rhombohedral MoB2, Re_Mo defect, 1 out of 8 by DFT-PBEsol -> substitution energy 0.71 eV
CrTi5N6 (C2/m), W_Ti defect (site 3 of 3), 1 out of 15 by DFT-PBEsol (remark: not the ground state) -> substitution energy 3.34 eV